a free-standing (210) film of 8 cation layers cut from antipolar orthorhombic (Pbca) Hf0.5Zr0.5O2, indexed on a 10.0 × 5.2 × 5.1 Å cell, Hf and Zr in alternate planes, with 3 H2O taken up on each face per 73 Å² cell by LDA on r2SCAN+rVV10 geometries (remark: not checked against measurements; sensitive to the arrangement of H) => absolute vacuum-level difference between the two surfaces 0.06 eV
(110) slab in vacuum with 10 cation layers cleaved from bulk rock-salt ZnO (space group Fm-3m), cell: 2×2, cell area: 51 Å², HF uptake: 3 per face per cell by r2SCAN on r2SCAN+rVV10 geometries (remark: not checked against measurements; sensitive to the arrangement of H) => absolute vacuum-level difference between the two surfaces 0.00 eV